{"formula": "CaF₂", "sg": "Fm3̄m, #225", "case": "As interstitial (Asᵢ)", "xc": "r2SCAN", "remark": "a lower state may be missing; the spin is unsure; this charge state isn't settled", "local magnetic moment on the As atom in charge state +4, within its PAW sphere [Bohr magnetons]": 0.30, "local magnetic moment on the As atom in charge state +2, within its PAW sphere [Bohr magnetons]": 0.41, "local magnetic moment on the As atom in charge state 0, within its PAW sphere [Bohr magnetons]": 0.41, "local magnetic moment on the As atom in charge state -2, within its PAW sphere [Bohr magnetons]": 0.39}
{"formula": "ScAl7N8", "sg": "Cm", "case": "interstitial As, an ordered alloy", "xc": "r2SCAN", "remark": "the spin is unsure; a lower state may be missing", "local magnetic moment on the As atom in charge state 0, within its PAW sphere [Bohr magnetons]": 0.30}